DFT results

With DFT (PBEsol), we obtain for monoclinic Al6 As1 Sb5 (Pm) a density of 4.149 g/cm³, a mean distance to the nearest neighbour of 2.601 Å, a lattice constant a of 7.451 Å, a lattice constant b of 4.309 Å, a lattice constant c of 10.54 Å and a β of the conventional cell of 90.07 °.
With DFT (PBE), we obtain for orthorhombic Cu1 Ir1 (Cmmm) a density of 15.51 g/cm³, a mean distance to the nearest neighbour of 2.594 Å, a lattice constant a of 2.694 Å, a lattice constant b of 4.586 Å, a lattice constant c of 4.434 Å and a mean distance from the Ir site to its 14 nearest neighbours of 2.797 Å.